Calculated properties

## FeMn2V (space group Fm-3m), (210)-oriented surface
r2SCAN results
work function Φ: 4.0 eV

## Mg2VN3 (space group C2/m)
r2SCAN results
magnetic moment: 0.0 μ_B/atom